Simulation summary

Task: estimate the HSE06 on r2SCAN geometries result for amorphous In-Zn-O with In:Zn = 1:1 (defect-free) (remark: such values missed their lab check; a learned potential made the glass).
Answer: ¹⁷O ⟨abs(C_Q)⟩ (mean over 4 quenched cells) 2.71 MHz, mean ¹⁷O QCC magnitude (C_Q, lowest of 4 quenched configurations) 2.63 MHz, ¹⁷O NMR quadrupolar coupling C_Q (mean absolute value, maximum over 4 melt-quench models) 2.81 MHz, scatter (1σ) of the mean size of the quadrupole coupling C_Q of ¹⁷O (over 4 quenched samples) 0.07 MHz, mean size of the quadrupole coupling C_Q of ⁶⁷Zn (mean over 4 quenched samples) 21.3 MHz and mean size of the quadrupole coupling C_Q of ⁶⁷Zn (lowest of 4 quenched samples) 19.4 MHz